First-principles data

| crystal | symmetry | case | theory | remark | WF [eV] |
|---|---|---|---|---|---|
| Ag2BaIn2(100) surface | No. 129 | t_film = 9.5 Å | WC | doubtful: the cells may differ in a second way, such as a distortion that only some of them made, so their differences needn't come from the stated change | 3.12 |
| BaGa2GeIn(100) surface | No. 5 | t_film = 9.7 Å | DFT (LDA) | - | 3.78 |
| C3Hf2Nb(001) surface | No. 139 | t_film = 20.4 Å | DFT (r2SCAN) | - | 3.52 |
| Au2Ba5Rh(100) surface | No. 55 | t_film = 9.0 Å | MS0 | - | 2.30 |
| S3Ta2 | - | (110) film, slab thickness of about 11 Å | v2-sregTM | - | 3.51 |
| Pd4Au3 | - | (001) film, about 10 Å thick ({110} on the underlying cubic axes), with Pt for the outermost Pd | hybrid DFT (HSE06) | - | 5.27 |
| Au2InLu2(100) surface | No. 127 | t_film = 3.9 Å | rMS-RPBEl | - | 3.57 |
| HfPt2Au | P4/mmm | (110) surface, 12.2 Å film | DFT-PBEsol | - | 4.90 |
| HfIn6Ti5(001) surface | No. 71 | t_film = 12.6 Å | DFT-PBEsol | - | 4.15 |
| Ni4P2Y(001) surface | No. 136 | t_film = 5.3 Å | DFT-PBEsol | - | 4.13 |
| Co2Pt2Ni5 | C2/m | (100) surface, 10.2 Å film | r2SCAN+rVV10 | - | 4.54 |
| AuCaLaPd | - | (110) film, roughly 10 Å in thickness, outermost Au sites occupied by Ag | DFT-PBEsol | - | 2.79 |
| CaCu2Si(10-10) surface | No. 194 | t_film = 7.0 Å | DFT (r2SCAN) | doubtful | 3.32 |
| Ga3PtRu2 | - | (010) film, roughly 13 Å in thickness, a {110} face of the cubic parent, outermost ruthenium substituted with iridium | DFT-PBEsol | - | 4.96 |
| Ta8Rh | I4/mmm | (100) surface, 9.7 Å film | HSEsol | - | 3.94 |
| CaNi2In2 | C2/m | (001) surface, 9.7 Å film | hybrid DFT (HSE06) | - | 3.92 |